Computed values

Mn substituting for Al at the Σ11 (113)[1-10] symmetric tilt grain boundary in L12 Al3Sc, 1.81 solute atoms per nm²
functional: PBEsol + Landauer transport
remark: the same calculation in r2SCAN missed its lab check on pure metals' clean boundaries; the functionals differ widely on the added resistance; what a magnetic solute adds depends strongly on the functional; may not be converged
change in specific resistance relative to the clean grain boundary: 0.050 fΩ m²
RA: 1.77 fΩ m²
mean reflection coefficient for electrons: 50.4 %
Landauer conductance divided by cross-sectional area: 0.2853 ×10¹⁵ S/m²

Mg substituting for Al at the Σ3 (111)[1-10] symmetric tilt grain boundary in CsCl-type NiAl, 1.76 solute atoms per nm²
functional: PBEsol + Landauer transport
remark: the same calculation in r2SCAN missed its lab check on pure metals' clean boundaries; may not be converged
change in specific resistance relative to the clean grain boundary: 0.1 fΩ m²
RA: 0.779 fΩ m²
mean reflection coefficient for electrons: 45.8 %
Landauer conductance divided by cross-sectional area: 0.5879 ×10¹⁵ S/m²